Computed values

r2SCAN predicts that the (100) surface of Ni3B (trinickel boride) (Cmcm, #63) (5.4 Å slab) has a DOS near E_F (about ±0.2 eV) of 0.888 states/eV per atom.

BEEF-vdW predicts that Pb substituting for In (next to 4 As) in In2Al5P2As5 (Cm) (1 in 6) has a substitution energy E_sub of 1.4 eV.

MEAM (force field) gives Fe3Pt (I4/mmm, #139) a minimum optical phonon frequency ω_min at the Γ point (imaginary modes negative) of 94.97 cm^-1.

PET-OMat-S (machine-learned potential) gives Au substituting for Rh in Mg2NbRh4In (P4/mmm) (1 in 16) a substitution energy E_sub of 1.0 eV.

r2SCAN predicts that the (10-10) surface of YSc2S3 (P-3m1, #164) (9.6 Å slab) has a surface energy per unit area of 1.2 J m-2.

LDA predicts that LiTaRuSi (F-43m) has a calculated width of the largest electronic gap close to E_F of 0.482 eV and a calculated occupied-unoccupied gap of 0.482 eV.

PET-MAD-S 1.6 (machine-learned potential) predicts that Pb substituting for Ge in LaRh6Ge3As (P-6m2) (1 in 9) has a substitution energy E_sub of 1.8 eV.

LDA predicts that substitutional gold on the nickel site in IrNi (R-3m, #166) (1 of 16 replaced) has a DOS near E_F (about ±0.4 eV) of 1.546 states/eV per atom.

GAM gives the (100) surface of Nb7Ru (I4/mmm, #139) (11.4 Å slab) (remark: doubtful) a DOS near E_F (about ±0.2 eV) of 0.933 states/eV per atom.

r2SCAN+D3(BJ)-ATM predicts that substitutional antimony on the zinc site (site 4 of 5) in CdZn5Te6 (P3m1, #156) (1 of 15 replaced) has a net μ_spin per cell of 1 μ_B and a largest single-site spin moment (m_max) of 0.356 μ_B.

r2SCAN predicts that substitutional phosphorus on the arsenic site in a sheet of Ni5AsTe2 (1 of 4 replaced) has a work function φ of 4.3 eV.

r2SCAN gives substitutional silicon on the aluminum site (site 6 of 6) in Al8As7Sb (Pmm2, #25) (1 of 16 replaced) a unit-cell parameter a of 4.088 angstrom, a lattice constant b of 8.102 angstrom, a length of lattice vector c of 11.38 angstrom, an average distance from the impurity site to the 4 nearest atoms of 2.473 angstrom and a change in average atomic volume of -0.386 %.